Calculated properties

[DFT (r2SCAN)] ordered Hf0.5Zr0.5O2(111) in P21: surface energy per unit area = 1.39 J/m2
[DFT (r2SCAN)] CaS3 in P-421m, (111) surface: surface energy per unit area = 0.33 J/m2
[DFT (r2SCAN)] Cu9Al27SbAs17Se18 in Pmm2, (100) surface: surface energy per unit area = 0.73 J/m2
[r²SCAN+rVV10] CaYIr4(331) in F-43m: surface energy per unit area = 2.33 J/m2
[DFT (r2SCAN)] AgZnGaS3(010) in Cm: surface energy per unit area = 0.41 J/m2
[DFT (r2SCAN)] La3SbO3 in C2/m, (100) surface: surface energy per unit area = 0.62 J/m2
[DFT (r2SCAN)] CdAl2Se4(210) in Fd-3m: surface energy per unit area = 0.51 J/m2
[DFT (r2SCAN)] SrPdAl6(101) in P4/mmm: surface energy per unit area = 1.13 J/m2
[DFT (r2SCAN)] Sr5Fe5O14(40-1) in C2/m: surface energy per unit area = 1.12 J/m2
[r²SCAN+rVV10] Sr3Ga2O6(01-1) in P1: surface energy per unit area = 1.21 J/m2
[DFT (r2SCAN)] Ta5NbC4 in C2/m, (001) surface: surface energy per unit area = 3.08 J/m2
[DFT (r2SCAN)] Ca2GaSbO6(110) in P21/c: surface energy per unit area = 1.48 J/m2
[DFT (LDA)] antiperovskite Ni3CdN(111), ISPIN = 1: surface energy per unit area = 1.90 J/m2
[r²SCAN+rVV10] ZnBeSe2(110) in I-42d: surface energy per unit area = 0.62 J/m2
[DFT (r2SCAN)] stannite Cu2CdSnTe4(112) (remark: may be polar): surface energy per unit area = 0.36 J/m2
[DFT (r2SCAN)] UMn4Al8(001) in I4/mmm: surface energy per unit area = 2.04 J/m2
[r²SCAN+rVV10] alpha-Zr in P63/mmc, (0001) surface: surface energy per unit area = 1.96 J/m2; vs measured: Zr (α (hcp), P63/mmc): mean surface energy = 1.9 J/m²
[r²SCAN+rVV10] Ag8In7IrTe8Se8(100) in C2: surface energy per unit area = 0.44 J/m2
[DFT (r2SCAN)] Ca5Al6O14(021) in Cmc21 (remark: perhaps lowered by a distortion): surface energy per unit area = 1.36 J/m2
[DFT (r2SCAN)] RbPt4Ge4(100) in I4/m: surface energy per unit area = 0.79 J/m2
[DFT (r2SCAN)] ordered ZnTe0.2Se0.8(118) in I-4m2: surface energy per unit area = 0.49 J/m2
[r²SCAN+D4] Ge3TeSe2(100) in Cm: surface energy per unit area = 0.32 J/m2
[DFT (r2SCAN)] Mg2Zr5O12(01-1) in P-1: surface energy per unit area = 1.06 J/m2
[DFT (r2SCAN)] ScNiB4 in Pbam, (111) surface, no spin: surface energy per unit area = 2.23 J/m2
[DFT (r2SCAN)] Fe5Ni(001) in Cmmm: surface energy per unit area = 2.44 J/m2
[r²SCAN+rVV10] Rh2MoO6(111) in P42/mnm: surface energy per unit area = 1.69 J/m2
[DFT (r2SCAN)] PdCdSb in F-43m, (211) surface: surface energy per unit area = 0.87 J/m2
[DFT (r2SCAN)] Zr3PbC(011) in Cmcm: surface energy per unit area = 1.58 J/m2
[DFT (r2SCAN)] SrLa17Sc6O36 in P1, (01-1) surface: surface energy per unit area = 1.05 J/m2
[DFT (r2SCAN)] Ti2AgBe2 in P4/mbm, (110) surface: surface energy per unit area = 2.39 J/m2
[r²SCAN+rVV10] brownmillerite Sr2In2O5(010): surface energy per unit area = 1.30 J/m2
[DFT (r2SCAN)] Sr2SiS4 in Pnma, (010) surface: surface energy per unit area = 0.60 J/m2